Simulation summary

Calculations on Bi3O3(AsO4) (R3m) with r2SCAN yield a highest polar LO phonon frequency of 791 cm-1.
Calculations on Ga2AlSb3 (I-4m2) with r2SCAN and r2SCAN+rVV10 yield a low-frequency dielectric constant of 14.4.
With r2SCAN, we obtain for LT-TiPtGe a one-dimensional rms displacement of Ti atoms at 298 K of 0.064 Å, a one-dimensional rms displacement of Pt atoms at 298 K of 0.063 Å and a one-dimensional rms displacement of Ge atoms at 298 K of 0.068 Å.
With r2SCAN with spin–orbit coupling, we obtain for hole transport in Sr3AgSbO6 (R-3c) (remark: The holes are so heavy that they may hop rather than move in bands, which the calculation assumes) a Seebeck coefficient (1e+18 cm⁻³ doping, 900 K) of 827 uV/K, a Seebeck coefficient (1e+19 cm⁻³ doping, 900 K) of 628 uV/K, a Seebeck coefficient (1e+20 cm⁻³ doping, 900 K) of 430 uV/K and a Seebeck coefficient (1e+21 cm⁻³ doping, 900 K) of 230 uV/K.